With r²SCAN, we obtain for an O_i^{×} center in trigonal Ti6NO2 [P-31m] (27-atom host supercell, chemical potentials taken from the elemental phases) an energy of formation of -4.98 eV.
With PET-OMat-S (machine-learned potential), we obtain for a Pd_Cu^{×} center in tetragonal Pd5CuAs [P4/mmm] (28-atom host supercell, chemical potentials taken from the elemental phases) an energy of formation of 0.12 eV.
Calculations on rhombohedral ordered PdBiTe0.25Se0.75 [R3] with SCAN (remark: doubtful: it includes the strain energy of another functional's geometry) yield a ΔEf of -0.36 eV/atom.
Calculations on a Si_C center in trigonal V4Au2CN [P-3m1] (1 out of 4) with r²SCAN yield a substitution energy E_sub of 4.11 eV.
Calculations on LiNbIrAl [F-43m] with vdW-DF3-opt2 (remark: doubtful: it includes the strain energy of another functional's geometry) yield a ΔEf of -0.65 eV/atom.
Calculations on S substituting for Te in Na3TeF [Pm-3m] (1 in 8) with MACE-MPA-0 (machine-learned potential) yield a substitution energy E_sub of 0.19 eV.
With GGA-PBEsol, we obtain for tetragonal Zr4PtGa [P4/mcc] an electronic density of states near the Fermi level (within about 0.4 eV) of 1.211 states/eV per atom.
Calculations on La6PtZn5 [Cmmm] with r²SCAN yield an electronic density of states near the Fermi level (within about 0.4 eV) of 0.786 states/eV per atom.
Calculations on Ag2PdCd [P4/mmm] with OFR2 (remark: doubtful: it includes the strain energy of another functional's geometry) yield a mixing energy relative to Ag3Cd and Pd3Cd in the Pm-3m structure of -78.09 meV per atom.
With r²SCAN, we obtain for hexagonal MgAgZn [P-6m2] an electronic density of states near the Fermi level (within about 0.4 eV) of 0.254 states/eV per atom.
With r²SCAN, we obtain for B substituting for Si (site 2 of 5) in SnSi5C6 [Cm] (1 in 15) a substitution energy E_sub of 2.82 eV.
Calculations on a (100)-oriented slab of WCo3 (t_film ≈ 8 Å, surface ∥ parent {0001}_hex, Ir replacing the outermost Co) with PBEsol+DMFT yield a long-time d-shell moment in the paramagnet (maximum over sites) of 0.413 μB, a max. instantaneous d moment of 1.487 μB and a quasiparticle mass enhancement factor m*/mb of 1.372.
With r²SCAN, we obtain for the (11-20) facet of rhombohedral BaZrP2 [R-3m] (9.8 Å thick film) a work function φ of 3.35 eV.
With GGA-PBEsol, we obtain for an Ar_i^{×} center in cubic Cr2GaSe4 [Fd-3m] (28-atom host supercell, chemical potentials taken from the elemental phases) an energy of formation of 2.87 eV.
With GGA-PBEsol, we obtain for a P_Se center (site 3 of 3) in monoclinic Sb2Se3 [P2_1/m] (1 out of 24) (remark: doubtful: it relaxed to a cell whose proportions differ from the given one's by over 8%) a substitution energy E_sub of 1.10 eV.
With PBEsol+SOC, we obtain for the (0001) facet of rhombohedral DyOF [R-3m] (12.6 Å thick film) a magnetic moment of 1.64 μB/atom.
Calculations on Pt substituting for Fe in Co2FeSi [Fm-3m] (25% Pt) with PBEsol+DMFT yield a long-time d-shell moment in the paramagnet (maximum over sites) of 2.531 μB and a max. instantaneous d moment of 2.736 μB.
Calculations on a neutral F vacancy in Au4FBr3 [Cmm2] (32-atom cell, from the pure elements) with r2SCAN+D4+SOC (remark: doubtful: it includes the strain energy of another functional's geometry) yield an energy of formation of 2.90 eV.
With HSE, we obtain for monoclinic Zr8PdPt7Sn2Ge2Si4 [Cm] a me* of 0.84 mₑ.
Calculations on the (110) facet of cubic Y2CuGa [Fm-3m] (9.9 Å thick film) with r²SCAN yield a surface energy σ of 1.16 J/m^2.
With rev-vdW-DF2, we obtain for Ru substituting for Au in A15 Ta3Au [Pm-3n] (1 in 8) an electronic density of states near the Fermi level (within about 0.4 eV) of 1.032 states/eV per atom.
With r²SCAN, we obtain for tetragonal ordered In0.8Al0.2P0.2As0.8 [I-4m2] a computed band gap of 0.67 eV.
With rev-vdW-DF2, we obtain for the (100) facet of orthorhombic ordered In0.5Ga0.5P0.5Sb0.5 [Pmm2] (18.9 Å thick film) an electron affinity (EA) of 4.25 eV.
With PBE0-1/3, we obtain for trigonal MgZn5SeTe5 [P3m1] a computed width of the largest electronic gap close to EF of 3.576 eV and a computed gap between the highest occupied and lowest unoccupied levels of 3.576 eV.
Calculations on the (010) facet of monoclinic Ni3CuSn3 [Cm] (10.1 Å thick film) with r²SCAN yield a surface energy σ of 1.14 J/m^2.
Calculations on a Cd_Hg^{×} center (site 1 of 2) in orthorhombic CdHg2Zn3Se6 [Pmm2] (24-atom simulation cell) with r²SCAN yield an average nearest-neighbor outward relaxation at the defect site of -0.020 Å and a largest atomic shift in the host crystal of 0.023 Å.
With HSE, we obtain for a H_i^{×} center in hexagonal SrPd2Ga [P6_3/mmc] (32-atom host supercell, chemical potentials taken from the elemental phases) (remark: doubtful: it includes the strain energy of another functional's geometry) an energy of formation of -0.43 eV.
Calculations on the (001) surface of Sr3ZnIn [Cmcm] (8.5 Å film) with GGA-PBEsol yield a work function φ of 2.96 eV.
With HSE, we obtain for a W_Cr^{×} center in orthorhombic WCrB [Immm] (30-atom simulation cell) an electronic density of states near the Fermi level (within about 0.4 eV) of 0.371 states/eV per atom.
Calculations on the (110) surface of CaBiO2I [Cmcm] (20.9 Å film) with r²SCAN yield a VBM depth below vacuum of 5.57 eV.
Calculations on a neutral Ga vacancy (site 4 of 5) in In2Ga5AlP8 [P3m1] (48-atom cell) with r2SCAN+D3(BJ)-ATM yield a computed gap between the highest occupied and lowest unoccupied levels of 0.000 eV.
Calculations on NbW3 [Immm] with HSE (remark: doubtful: the average over energy may be far from the value at the Fermi level itself, and can even change the other way) yield an electronic density of states near the Fermi level (within about 0.4 eV) of 0.340 states/eV per atom.